Computed values

- MnP-type rhodium monoarsenide: DFT-PBEsol PBEsol (∂P/∂T)_V at 300 K 5.46 MPa/K
- Re2H in P-3m1: DFT-PBEsol PBEsol (∂P/∂T)_V at 300 K 6.11 MPa/K, absolute value of the mean linear thermal expansion coefficient at 300 K (PBEsol) 5.6 ppm/K
- lithium fluoride in Fm-3m: DFT-PBEsol PBEsol (∂P/∂T)_V at 300 K 7.45 MPa/K
- CaPd2Si2 in I4/mmm: DFT-PBEsol PBEsol (∂P/∂T)_V at 300 K 4.18 MPa/K
- Ti2ZnC MAX phase: DFT-PBEsol PBEsol (∂P/∂T)_V at 300 K 3.66 MPa/K
- rock salt holmium phosphide: DFT-PBEsol PBEsol (∂P/∂T)_V at 300 K 2.50 MPa/K
- rubidium hydroxide in Cmc21: DFT-PBEsol PBEsol (∂P/∂T)_V at 300 K 3.63 MPa/K, PBEsol adiabatic pressure derivative of temperature (∂T/∂p)_S at 300 K 21.9 K/GPa
- NaTmPb2 in P4/mmm: DFT-PBEsol PBEsol (∂P/∂T)_V at 300 K 2.58 MPa/K, PBEsol adiabatic pressure derivative of temperature (∂T/∂p)_S at 300 K 14.3 K/GPa
- TaSb2 in C2/m: DFT-PBEsol PBEsol (∂P/∂T)_V at 300 K 2.54 MPa/K, absolute value of the mean linear thermal expansion coefficient at 300 K (PBEsol) 7.7 ppm/K
- PrIr2B2 in Fddd: DFT-PBEsol PBEsol (∂P/∂T)_V at 300 K 3.43 MPa/K, absolute value of the mean linear thermal expansion coefficient at 300 K (PBEsol) 5.7 ppm/K
- HfNb4SnC4 in R-3m: DFT-PBEsol PBEsol (∂P/∂T)_V at 300 K 3.72 MPa/K
- TmTl in Pm-3m: DFT-PBEsol PBEsol (∂P/∂T)_V at 300 K 3.34 MPa/K, PBEsol adiabatic pressure derivative of temperature (∂T/∂p)_S at 300 K 9.3 K/GPa
- perovskite CaPdH3 in Pm-3m: DFT-PBEsol PBEsol (∂P/∂T)_V at 300 K 3.10 MPa/K
- YSc in Fd-3m: DFT-PBEsol PBEsol (∂P/∂T)_V at 300 K 1.55 MPa/K, absolute value of the thermal pressure coefficient at 300 K (PBEsol) 1.55 MPa/K
- LiTi3N4 in C2/m: DFT-PBEsol PBEsol (∂P/∂T)_V at 300 K 6.34 MPa/K
- ZrMoC2 in P63/mmc: DFT-PBEsol PBEsol (∂P/∂T)_V at 300 K 3.91 MPa/K